Calculated properties

Within r2SCAN, Ti2NbCu [No. 123] is found to have an average Bader charge of Ti of 0.96 e, an average Bader charge of Nb of -0.70 e and an average Bader charge of Cu of -1.22 e.